N on O's site in amorphous InGaZnO4 (cooled at 3 K/ps), at an O site originally bonded to Ga at 1.85 Å, Zn at 2.03 Å, Zn at 2.07 Å, Zn at 2.09 Å | DD-PBE0 (remark: a learned potential made the glass; not checked against measurements, and a related check on crystals missed; a single hole may be bound too weakly; one site in one model; includes a lasting rearrangement of the glass) | effective U of the defect -0.38 eV
interstitial H at the interfaces of SiO₂ with both polar surfaces of 4H-SiC, 0.3 Å into the amorphous SiO2 from interface 2, the C face, (000-1), of 4H-SiC against SiO2, bonded to 1 C + 1 Si at charge +1, bonded to 1 Si at charge -1 | HISS (remark: one site in one model; not converged with the cell's size; its depth differs with its charge; the same calculation in HSE06 missed its lab check) | effective U for charge state 0 0.56 eV